Calculated properties

1. amorphous SiO2 surface with an OH density of 4.1 nm⁻², reaction O-H* + Si(OMe)4 → O-Si(OMe)3* + MeOH (first ligand exchange), lateral cell area of 1.45 nm²: r2SCAN+rVV10 (remark: one patch of a glass that a learned potential made) d(Si-O) of the new bond, product 1.64 Å, d(H-O) of the new bond, product 0.96 Å
2. H-terminated Si0.5Ge0.5(100)-(2×1) with one H per dimer atom, etch step (*Ge)(*GeH)(*Si)Si(OH) + H2O(g) + H2O(g) → (*GeH)(*Si)Si(OH)2 + *GeH + H2O(g) (H2O breaking the Si-Ge back bond, with a second H2O as the proton's relay), reacting Si initially bonded to O (1.66 Å), Si (2.36 Å), Ge (2.40 Å) and Ge (2.47 Å), breaking the 2.40 Å bond, cell area 1.22 nm²: r2SCAN+rVV10 (remark: one random arrangement of the alloy) d(Si–O) of the new bond in the product 1.65 Å, d(Ge–H) of the new bond in the product 1.54 Å
3. amorphous Si2N2O substrate exposing 1.7 NH2, 3.4 OH and 3.4 NH sites per square nanometer, reaction O-H* + SiH4 → O-SiH3* + H2, slab cell with a surface area of 1.18 nm²: r2SCAN+rVV10 (remark: its edge-sharing tetrahedra may be unusually reactive; one patch of a glass that a learned potential made; the slab has a lower form) d(Si–O) of the new bond in the product 1.62 Å
4. dimerized Si(100)-(2×1) with one terminal Si-H bond per dimer atom, etch step (*Si)2(*SiH)Si(OCH3) + H2O(g) → (*Si)2Si(OCH3)(OH) + *SiH2 (H2O breaking the Si-Si dimer bond), 1.18 nm² slab model: r2SCAN+rVV10 d(Si–O) of the new bond in the product 1.65 Å, d(Si–H) of the new bond in the product 1.48 Å
5. amorphous HfO2 surface with an OH density of 6.7 nm⁻², reaction SiMe(NMe2)3 → SiMe(NMe2)2* + NMe2* (SiMe(NMe2)3 = tris(dimethylamino)(methyl)silane), slab cell with a surface area of 1.19 nm²: r2SCAN+rVV10 (remark: one patch of a glass that a learned potential made; other bonds change too) d(Si–O) of the new bond in the product 1.64 Å, d(N–Hf) of the new bond in the product 2.18 Å
6. hydroxylated monoclinic ZrO2(-111), with 4.5 bridging OH per nm², reaction O-H* + SiMe3(NMe2) → O-SiMe3* + HNMe2 (SiMe3(NMe2) = (dimethylamino)trimethylsilane), 1.33 nm² cell: r2SCAN+rVV10 d(Si–O) of the new bond in the product 1.65 Å
7. OH-terminated α-Al2O3(0001) with a bridging-OH coverage of 15.3 per nm², reaction O-H* + SiCl4 → O-SiCl3* + HCl (first ligand exchange), lateral cell area of 1.37 nm²: r2SCAN+rVV10 d(Si-O) of the new bond, product 1.58 Å
8. amorphous Si3N4 surface terminated with 4.3 NH2 and 4.3 NH per nm², etch step (*N)2(*NH)Si(NH2) + H2O(g) → (*N)(*NH)Si(NH2)(OH) + *NH (H2O breaking the Si-N back bond (to *N)), reacting Si initially has N nearest neighbors at 1.71, 1.71, 1.81 and 1.85 Å and loses its bond to the one at 1.85 Å, 1.16 nm² cell: r2SCAN+rVV10 (remark: its edge-sharing tetrahedra may be unusually reactive; one patch of a glass that a learned potential made; one site of one small amorphous model; the surface is metastable, as it has a lower form) d(Si–O) of the new bond in the product 1.63 Å, d(N–H) of the new bond in the product 1.02 Å
9. GaAs(110), with one OH on each top Ga and one H on each top As, reaction O-H* + SiMe3(NMe2) → O-SiMe3* + HNMe2 (first ligand exchange), 1.35 nm² cell: r2SCAN+rVV10 d(Si-O) of the new bond, product 1.64 Å
10. clean wurtzite ZnO(10-10) surface, reaction SiMe3(NMe2) → SiMe3* + NMe2* (dissociative adsorption), lateral cell area of 1.34 nm²: r2SCAN+rVV10 (remark: a structure isn't fully relaxed; charge probably enters the slab's conduction band, so it's sensitive to the k-mesh and method) d(Si-O) of the new bond, product 1.70 Å, d(N-Zn) of the new bond, product 1.89 Å
11. anatase TiO2(001) surface hydroxylated with 4.7 singly coordinated (terminal) OH per nm², reaction O-H* + SiCl4 → O-SiCl3* + HCl (first ligand exchange), lateral cell area of 1.28 nm²: r2SCAN+rVV10 d(Si-O) of the new bond, product 1.62 Å
12. amorphous InGaZnO4 with 6.9 OH per nm², reaction O-SiH2(NEt2)* + H2O → O-SiH2(OH)* + HNEt2 (co-reactant's ligand exchange; following O-H* + SiH2(NEt2)2 → O-SiH2(NEt2)* + HNEt2; the grafted Si is bonded to one O of the surface), 1.16 nm² cell: r2SCAN+rVV10 (remark: one patch of a glass that a learned potential made) d(Si-O) of the new bond, product 1.67 Å, d(H-O) of the new bond, product 0.97 Å
13. OH-covered bixbyite Y2O3(111), bridging OH site density 3.1 per nm², reaction O-H* + SiMe3(NMe2) → O-SiMe3* + HNMe2 (first ligand exchange), lateral cell area of 1.94 nm²: r2SCAN+rVV10 d(Si-O) of the new bond, product 1.63 Å
14. Cu2O(100) surface bearing 5.6 bridging OH groups per nm², representing the native oxide of copper, reaction SiMe2(NMe2)2 → SiMe2(NMe2)* + NMe2* (with further changes of bonds; SiMe2(NMe2)2 = bis(dimethylamino)dimethylsilane), slab cell with a surface area of 1.43 nm²: r2SCAN+rVV10 (remark: other bonds change too) d(Si–O) of the new bond in the product 1.61 Å, d(N–Cu) of the new bond in the product 1.90 Å